DFT results

Ni₂FeSi (space group P4/mmm, tetragonal)
functional: r²SCAN + SOC
magnetocrystalline anisotropy energy per unit volume: 1.49 MJ/m³
magnetic anisotropy energy (MAE): 0.40 meV per magnetic atom

InV₄Te₈ (space group F4̄3m, cubic)
functional: r²SCAN + SOC
V orbital moment for magnetization along [1 1̄ 1]: -0.009 μ_B
V orbital moment for magnetization along [110]: -0.017 μ_B

Ba2Si (space group Pnma), holes
functional: HSE06 + SOC
maximum S²σ/τ at 600 K: 20 ×10¹⁰ W/(m K² s)
maximum S²σ/τ at 900 K: 31 ×10¹⁰ W/(m K² s)

YCo₂Ge₂ (space group I4/mmm, tetragonal)
functional: r²SCAN
AFM ordering temperature (TN): 129 K
mean-field ordering temperature: 184 K
Curie–Weiss θ: -251 K
energy span of the magnon dispersion: 228 meV
maximum magnon velocity v_max: 99 km s⁻¹
lowest magnon velocity: 36 km s⁻¹